DFT results

A F-for-N substitution neighboring a Mg-for-Ga substitution in wurtzite gallium(III) nitride (P6_3mc, No. 186) (charge 0, spin 1/2, about C1 symmetry, nucleus: Ga with 4 N at 1.94 to 1.95 Å, 3.14 Å from the atom with the most spin) was studied in PBEsol on HSE06 geometries (remark: this charge is never the stable one; the isotropic part lacks core polarization), where its A_iso(⁶⁹Ga) equals 84.4 MHz and its axial hyperfine coupling constant b of ⁶⁹Ga (with A∥ = a + 2b) equals 3.18 MHz.
Within r²SCAN on HSE06 geometries, a Ca-for-Ga substitution neighboring a N-for-O substitution in beta-gallia (charge +3, spin 1/2, on the O site with 3 Ga at a mean 1.91 Å and the Ga site with 6 O at a mean 2.00 Å, about C1 symmetry, nucleus: Ga with 5 O at 1.84 to 2.15 Å, 2.72 Å from the atom with the most spin) (remark: the isotropic part lacks core polarization; in a test radical the isotropic part was over 25% off the all-electron value) is found to have an A_iso(⁶⁹Ga) of 19.7 MHz and an axial hyperfine coupling constant b of ⁶⁹Ga (with A∥ = a + 2b) of 2.12 MHz.